formula	symmetry	method	result
orthorhombic BaPd5Al2	Immm, #71	r2SCAN	bulk resistivity times mean free path along the axis where the product is largest 28.8 ×10⁻¹⁶ Ω m²
tetragonal La8Ge5Se	I-4, #82	r2SCAN	bulk resistivity times mean free path along the axis where the product is largest 46.6 ×10⁻¹⁶ Ω m²; transport spin polarization Pt 53 %
tetragonal SrY2Ag2	P4/mbm, #127	r2SCAN	bulk resistivity times mean free path along the axis where the product is largest 28.7 ×10⁻¹⁶ Ω m²
orthorhombic Ca2LaPt	Pnma, #62	r2SCAN	bulk resistivity times mean free path along the axis where the product is largest 47.3 ×10⁻¹⁶ Ω m²; transport spin polarization Pt 2 %
monoclinic V2W2Mo3	C2/m, #12	r2SCAN	bulk resistivity times mean free path along the axis where the product is largest 9.69 ×10⁻¹⁶ Ω m²
orthorhombic Sc8Ru2Zn	Imm2, #44	r2SCAN	bulk resistivity times mean free path along the axis where the product is largest 55.5 ×10⁻¹⁶ Ω m²
rhombohedral Y2SnSe	R-3m, #166	r²SCAN+rVV10	bulk resistivity times mean free path along the axis where the product is largest 53.9 ×10⁻¹⁶ Ω m²
Ba3Al2Ge4	C2/m	r2SCAN	bulk resistivity times mean free path along the axis where the product is largest 659 ×10⁻¹⁶ Ω m²
orthorhombic Y3Ni4Ga4	Immm, #71	r2SCAN	bulk resistivity times mean free path along the axis where the product is largest 30.1 ×10⁻¹⁶ Ω m²; transport spin polarization Pt 14 %
orthorhombic Ir2Te3	Pbcn, #60	r2SCAN	bulk resistivity times mean free path along the axis where the product is largest 371 ×10⁻¹⁶ Ω m²
orthorhombic YZrRh	Pnma, #62	r2SCAN	bulk resistivity times mean free path along the axis where the product is largest 30.2 ×10⁻¹⁶ Ω m²
tetragonal tricobalt diphosphide	P-4m2, #115	r2SCAN	bulk resistivity times mean free path along the axis where the product is largest 15.9 ×10⁻¹⁶ Ω m²; transport spin polarization Pt 6 %
HfTi4Cu	P4/mmm	r2SCAN	bulk resistivity times mean free path along the axis where the product is largest 17.0 ×10⁻¹⁶ Ω m²
orthorhombic Pr3Ni2Ga2	Pbcm, #57	r2SCAN	bulk resistivity times mean free path along the axis where the product is largest 57.9 ×10⁻¹⁶ Ω m²
orthorhombic Ba3SnBr2	Immm, #71	r²SCAN+rVV10	bulk resistivity times mean free path along the axis where the product is largest 386 ×10⁻¹⁶ Ω m²
rhombohedral Yb3Ag2Al7	R-3m, #166	r2SCAN	bulk resistivity times mean free path along the axis where the product is largest 29.1 ×10⁻¹⁶ Ω m²
tetragonal YCrFeSi2	I-4m2, #119	r2SCAN	bulk resistivity times mean free path along the axis where the product is largest 47.1 ×10⁻¹⁶ Ω m²
orthorhombic LaZrCu10	Pmmm, #47	r2SCAN	bulk resistivity times mean free path along the axis where the product is largest 15.2 ×10⁻¹⁶ Ω m²
tetragonal NdCrAsO	P4/nmm, #129	r2SCAN	bulk resistivity times mean free path along the axis where the product is largest 381 ×10⁻¹⁶ Ω m²
tetragonal V2Mo3Ru	I4_1/amd, #141	r2SCAN	bulk resistivity times mean free path along the axis where the product is largest 10.3 ×10⁻¹⁶ Ω m²
tetragonal YbPt2Si2	I4/mmm, #139	r2SCAN	bulk resistivity times mean free path along the axis where the product is largest 12.2 ×10⁻¹⁶ Ω m²
orthorhombic Y6In5Ga	Cmmm, #65	r2SCAN	bulk resistivity times mean free path along the axis where the product is largest 24.5 ×10⁻¹⁶ Ω m²
Rh2IrGa3	P4/mmm	r2SCAN	bulk resistivity times mean free path along the axis where the product is largest 19.1 ×10⁻¹⁶ Ω m²
Pd8GaAl2	C2/m	r2SCAN	bulk resistivity times mean free path along the axis where the product is largest 15.5 ×10⁻¹⁶ Ω m²